| formula | system | functional | remark | result |
|---|---|---|---|---|
| H-covered Si(110) surface, apart from the reacting sites | reaction C2H2(g) → C2H2* (addition to dangling bonds; one C atom bonds to each site) at two top atoms that face each other across a trough (bare Si and bare Si), periodic surface cell, 1.25 nm² | RPBE//r2SCAN+rVV10 | not checked against measurements; its electronic state is in doubt | adsorption energy before reaction (negative if bound) 0.08 eV |
| amorphous Si3N4 with 4.3 F and 4.3 NH per nm² | etch step (*N)SiF3 + Cl(g) → *N• + SiClF3(g) (Cl• breaking the last Si-N back bond, from the Si side; once the site has reacted with 2 HF), initial bond lengths at one Si site: Si–F 1.57, 1.58, 1.58 Å, Si–N 1.67 Å, cell area 1.16 nm² | HSE06-D3(BJ)//r2SCAN+rVV10 | not checked against measurements; one patch of a glass that a learned potential made; one site of one small amorphous model; the surface is metastable, as it has a lower form; without the halogen atom's spin-orbit coupling | adsorption energy before reaction (negative if bound) -1.08 eV |
| (2×1) Ge(100) with one fluorine atom chemisorbed on each atom of the surface dimers | etch step (*Ge)2(*GeF)GeF + F2(g) → (*Ge)(*GeF)GeF2 + *GeF (F2 breaking the Ge-Ge back bond), supercell cross-section 1.28 nm² | rev-vdW-DF2//r2SCAN+rVV10 | not checked against measurements | adsorption energy before reaction (negative if bound) -0.19 eV; reaction energy (from the separated reactants to the product) -5.49 eV |
| hydroxylated α-cristobalite SiO2(101) with 4.9 single silanols per nm² | reaction O-SiH2(SiH3)* + O3 → O-SiH(SiH3)(OOOH)* (oxidant's insertion; following O-H* + Si3H8 → O-SiH2(SiH3)* + SiH4; the grafted Si is bonded to one O of the surface), periodic surface cell, 1.63 nm² | r2SCAN+rVV10 | not checked against measurements | adsorption energy before reaction (negative if bound) -0.39 eV; reaction energy (from the separated reactants to the product) -3.73 eV; reaction energy (from the separated reactants to the product, at the best site found) -3.98 eV |